Computed values

Q: What does RPBE//rev-vdW-DF2 give for MoCp(CO)2(NO) adsorbed on Mo(110) precovered with 4.6 H per nm² (1.75 nm² of surface per periodic cell) (remark: the same calculation in rev-vdW-DF2 missed its lab check on clean surfaces; an adsorbed state may be short-lived; it may split as it lands)?
A: The shift in adsorption energy vs. the clean surface (positive if weaker) is 0.09 eV.